First-principles data

Within r²SCAN, Ru substituting for Ti at the coincidence interface of C54 TiSi2(001) with Ru(0001) (1 solute atom per 0.79 nm², 1:3 surface cell match, 29.9° rotation, Ru strained by 2% and 1.4%, a < b < c setting) (remark: not checked against measurements; an idealized interface, with no sites tried inside the Ru; the conductor would break within itself first) is found to have a free surface segregation energy, substitutional bulk TiSi2 reference, solute at the Ru fracture surface, negative for binding of 2.43 eV.

Ru_Si at the coincidence-site interface between C54 TiSi2(001) and 3C-SiC(111) terminated by Si (1 solute atom/0.59 nm², supercell matching 3:7 surface cells, rotation θ = 10.7°, ε(SiC) = 1.6%, 1%, with a < b < c) was studied in r²SCAN (remark: not checked against measurements; an idealized interface, with no sites tried inside the SiC; may depend strongly on the coverage), where its free-surface segregation energy from a substitutional site in bulk TiSi2 (negative if bound), solute on the TiSi2 fracture surface equals -2.43 eV.